Calculated properties

## Al₈HfY₃ (No. 160)
r²SCAN results
heat of formation: -0.5 eV atom⁻¹